Simulation summary

ordered Ba₁.₅Sr₀.₅Bi (space group Immm), +1.5% biaxial strain in the (010) plane by DFT (LDA) → theoretical band-gap energy 0.00 eV
Sc₄YN₅ (space group C2/m), +2% biaxial strain in the (001) plane by DFT-PBEsol → theoretical band-gap energy 0.00 eV
magnesium selenate (space group Cmcm), -1.5% biaxial strain in the (001) plane by DFT-r2SCAN → theoretical band-gap energy 3.62 eV
Al₃Ta₂Sc₂ (space group P6/mmm), +0.5% biaxial strain in the (0001) plane by DFT-PBE → theoretical band-gap energy 0.00 eV
Cu2P2Se7 (space group C2/m) by DFT (LDA) → theoretical band-gap energy 0.00 eV
copper aluminum ditelluride, 2D sheet, +6% uniaxial strain in its plane, at right angles to a shortest lattice vector, other dimensions held by HSEsol → theoretical band-gap energy 1.32 eV
KF (space group Fm-3m) by HSE06@PBE → theoretical band-gap energy 8.41 eV [measured: band gap 10.7 eV (rocksalt)]
ordered Cd₀.₂₅Zn₀.₇₅Te (space group Cm), -0.75% biaxial strain in the (001) plane by HSE06@PBE → theoretical band-gap energy 1.90 eV
tungsten dinitride (space group P6₃/mmc), -1.2% uniaxial strain along [0001] by PBE0@PBE → theoretical band-gap energy 2.68 eV
PbBa₂P₂ (space group Cmc2₁), on the lattice of Ba2PbAs2 by PBE0@PBE → theoretical band-gap energy 1.24 eV
germanium phosphide, 2D sheet, +2.4% biaxial strain in its plane by GLLB-SC → theoretical band-gap energy 2.48 eV
ordered GaSe₀.₇₅S₀.₂₅ (space group P3m1) by PBE+D3 → theoretical band-gap energy 0.88 eV